First-principles data

At the r2SCAN meta-GGA level, Ag2HgSiSe2S2 in C2 shows a normalized first moment of the occupied Se 4p projected density of states about the VBM of -2.88 eV, a number of 3p electrons per sulfur atom in filled states of 4.8 and a normalized first moment of the occupied S 3p projected density of states about the VBM of -3.34 eV.
At the r2SCAN meta-GGA level, Ag6PbCl8 in R-3 shows a normalized first moment of the occupied Cl 3p projected density of states about the VBM of -2.80 eV.
At the r2SCAN+rVV10 level, RbIn$_4$Br$_5$ in I4/m, #87 shows a normalized first moment of the occupied Br 4p projected density of states about the VBM of -2.95 eV.
According to r2SCAN+U, RbMgNpBr$_6$ in P$\bar{3}$1c, #163 has a normalized first moment of the occupied Br 4p projected density of states about the VBM of -2.45 eV.